At the DFT-LDA level, a SrTiO$_3$/SrSnO$_3$ superlattice (perovskite structure, (111) orientation) (alternating 3 and 1 cation planes, zero stress) (remark: not checked against measurements) shows a total energy relative to the perovskite end members (0.75 SrTiO$_3$ + 0.25 SrSnO$_3$) of 37.8 meV per formula unit.